compound  space group  case  measured  functional  result
AlF3  Fd-3m  -  -  DFT (r2SCAN)  ion-clamped dielectric constant (r²SCAN) 1.69
In2Se5Si  P21/c  -  -  r2SCAN+rVV10  theoretical minimum direct band gap 1.84 eV
La2In3N5  Cmc21  -  -  DFT (r2SCAN)  E_form -0.64 eV per atom
BaSb2Te4  I-42d  (100) surface  -  DFT (r2SCAN)  surface energy 0.19 J m⁻²
LuMnO5Si  C2/c  -  -  hybrid DFT (HSE06)  mean altermagnetic spin-splitting energy calculated with the HSE06 hybrid functional 0.078 eV
NiO2Zn  R-3m  -  -  r2SCAN+U  mean atomic volume 9.4 Å^3/atom
MgIn2Ga  R3m  -  -  DFT (r2SCAN)  mean atomic volume 24.3 Å^3/atom
C5Hf5Ti  C2/m  -  -  PBEsol+DMFT at 600 K with a fixed double counting, paramagnetic  paramagnetic DMFT band gap 0.0 eV; DMFT mass enhancement 1/Z 1.01; DMFT-calculated electronic heat capacity coefficient per f.u. 7.9 mJ/(mol K²); largest equal-time local moment along one axis in DMFT 1.49 Bohr magnetons; max. long-lived local moment m_z (DMFT, PM phase) 0.04 Bohr magnetons
Zn2PdIrS5  Pm  -  -  r2SCAN+rVV10  E_form -0.58 eV per atom
Co2CrSi2V (20-1)  P21/m  -  -  DFT (PBEsol)  surface energy 2.94 J m⁻²
OSe2Ti2  P63/m  -  -  HSE06+D3  theoretical energy gap 0.47 eV
CoMnTe  F-43m  -  -  DFT (r2SCAN)  bulk modulus B_0 116 GPa
CaOTeZn  P63mc  -  -  DFT (r2SCAN)  magnetic moment per atom 0.00 μB/atom
YTaF8  P21/c  -  -  r2SCAN+rVV10  mean atomic volume 12.7 Å^3/atom
orthorhombic Ca2Si  -  -  band gap 0.9 eV (298 K)  hybrid DFT (HSE06)  theoretical energy gap 0.71 eV
AlFe9Lu6Mo2  P-3m1  -  -  DFT (r2SCAN)  E_form -0.07 eV per atom